When intermetallic CuGa3 (space group P4/mmm) is calculated with r2SCAN, the mean atoms-in-molecules (AIM) charge on Cu is -0.16 e and the mean atoms-in-molecules (AIM) charge on Ga is 0.05 e.
We ran r2SCAN on intermetallic Pd2SnBi (space group Pbcm) and found that its mean atoms-in-molecules (AIM) charge on Pd is -0.52 e, its mean atoms-in-molecules (AIM) charge on Sn is 0.64 e and its mean atoms-in-molecules (AIM) charge on Bi is 0.40 e.